First-principles data

- LiH2N (space group P-421m): SCAN (remark: doubtful: it includes the strain energy of another functional's geometry) energy per atom referenced to the I-4 structure 21.23 meV/atom